Cu3Al4PaO12 (space group Im-3)
functional: HSE06
largest unsigned sphere-projected magnetic moment among copper sites: 0.75 μ_B

La3NiAl2O9 (space group P-3m1)
functional: HSE06
largest unsigned sphere-projected magnetic moment among nickel sites: 0.97 μ_B